PtZnGe in F-43m, (111) surface
functional: DFT (r2SCAN)
remark: on the Ge side of (111), next to Ge and Pt
barrier to splitting adsorbed O2 in r2SCAN: 0.277 eV
transition-state energy for splitting O2 in r2SCAN: -0.44 eV
energy of O2's fragments side by side in r2SCAN: -2.53 eV